According to HSE06+D3(BJ), CuAgIrBr6 (R3) has a calculated E_gap of 0.00 eV.
According to PBEsol+DMFT, ZrNbW4Cr2N4 (I4mm) (-2.4% uniaxial strain along [001]) has a calculated E_gap of 0.00 eV.